{"formula": "a-SiO2 terminated by OH at an areal density of 4.1 nm⁻²", "case": "band of the O-H stretch of OH bonded to Si (2 modes per cell) at the reacting site after the step O-H* + O-Ru(C5H5)* → (O)2Ru* + CpH (earlier: RuCp2 binds at O-H and loses Cp as CpH), simulation cell of 1.5 nm²", "xc": "rev-vdW-DF2", "remark": "such values missed their lab check in r2SCAN+rVV10; one small patch, and a learned potential made the glass; the product may have lower forms", "harmonic wavenumber (intensity-weighted mean) [cm-1]": 3713}